DFT results

Task: estimate the r2SCAN meta-GGA result for CuSr₂F₆ in Cmce (remark: the magnetic order is undecided).
Answer: largest atom-resolved magnetic moment 0.76 Bohr magnetons, saturation magnetization 0.09 T and ferromagnetic stabilization energy relative to the lowest competing magnetic order 0.0 meV per magnetic atom

Task: estimate the r2SCAN meta-GGA result for Ni₃MnP₂ in Pn3̄m.
Answer: largest atom-resolved magnetic moment 2.63 Bohr magnetons, saturation magnetization 0.00 T, unsigned degree of spin polarisation at E_F 0.0 % and ferromagnetic stabilization energy relative to the lowest competing magnetic order -109 meV per magnetic atom

Task: estimate the an optimally tuned hybrid (PBE-based) result for Hf₂As₄O₁₃F₂ in C2.
Answer: tuned amount of Fock exchange in the short range 32.1 % and spread of the Wannier function used for tuning 1.59 Å²

Q: What does r2SCAN+rVV10 give for BiNaO₂ in Fdd2?
A: The E_form is -1.49 eV per atom.

Q: What does r2SCAN+rVV10 give for HgBeF4 in Fddd?
A: The bulk elastic modulus is 70 GPa.

Task: estimate the r2SCAN meta-GGA result for ZrMn₄Cu₃O₁₂ in Im3̄.
Answer: mean atomic volume 9.5 Å3/atom

Task: estimate the PBEsol+DMFT at 600 K, paramagnetic result for Co₂Sr₂O₅ in P4/nbm (double counting: following, kelvin: 600).
Answer: energy gap from paramagnetic DMFT 1.8 eV, largest screened local moment along one axis from paramagnetic DMFT 3.6 Bohr magnetons and largest unscreened (instantaneous) local moment along one axis within DMFT 3.65 Bohr magnetons

Task: estimate the r2SCAN+U result for MnK₂CsO₄ in I4̄2m.
Answer: E_form -1.78 eV per atom